Task: estimate the HSE06 result for a Sn_Se^0 center (site 3 of 3) in monoclinic SnPb5S3Se3 (Pm) (24-atom supercell).
Answer: theoretical largest E_g near the Fermi energy 0.476 eV and theoretical E_gap (HOMO-LUMO) 0.476 eV